Simulation summary

According to rSCAN, Na2SnGeF4Br2 (space group Pm) (remark: doubtful: it includes the strain energy of another functional's geometry) has a ΔH_mix relative to NaSnF2Br (P21/m) and NaGeF2Br (P21/m) of 2.695 meV/atom.